Calculated properties

With HSE06+BSE, we obtain for As2SO2 [C2] (+4.5% biaxial strain in the (001) plane, other dimensions held) a binding energy of the lowest direct exciton of 0.754 eV, an energy of the lowest bright exciton of 3.132 eV and a refractive index at 589 nm with excitons of 2.388.